HSE06 ΔSCF on r2SCAN+rVV10 geometries run on pristine monoclinic HfO2(-111), surface Hf atom (bonded to H and 6 O; 0.9 Å below the adsorbate-free surface's top heavy atom; one of 2 alike) beside intact adsorbed SiH4, coverage 0.76 per nm² (remark: its lab check passed, but had no case like this; its calibration, in a metal, may not carry over; at best metastable, as a reacted form is lower; less sure for a transition metal in a compound) finished: core-level Hf 4f7/2 binding energy (from the vacuum level of the adsorbate-free surface, calibrated to one measured line) = 21.44 eV